Calculated properties

We ran HSE06+D3(BJ) on monoclinic Bi4SOSe2Cl4 in #8 (remark: doubtful: the cell and its end members may not have kept one structure) and found that its ΔE_mix vs. P3m1 Bi2SSeCl2 and P3m1 Bi2OSeCl2 is -5.218 meV/atom.